ZrNbGa (#194), spin-orbit: if heavy; linear response in r2SCAN; electron-phonon coupling constant: 0.34
Nd2Zn15Ge2 (R-3m); linear response in r2SCAN; electron-phonon coupling constant: 0.41
SrLa5In6 (Immm); linear response in r2SCAN; electron-phonon coupling constant: 0.45
Sc6Mg2N (Fm-3m); linear response in r2SCAN; electron-phonon coupling constant: 0.19
V3N2 (#167); linear response in r2SCAN; electron-phonon coupling constant: 0.72
ScTi4N5 (R-3m), spin-orbit: if heavy; linear response in r2SCAN; electron-phonon coupling constant: 0.67
Ru2B3 (#194); linear response in r2SCAN; electron-phonon coupling constant: 0.13
Y3As2Te (#12); linear response in r2SCAN; electron-phonon coupling constant: 0.23
ScZr4N5 (#87); linear response in r2SCAN; electron-phonon coupling constant: 0.65
Zr6Ti12O (R-3m); linear response in r2SCAN; electron-phonon coupling constant: 0.64
Cu2Te2Se (#2); linear response in r2SCAN; electron-phonon coupling constant: 0.40
Y4AsTe3 (#65); linear response in r2SCAN; electron-phonon coupling constant: 0.35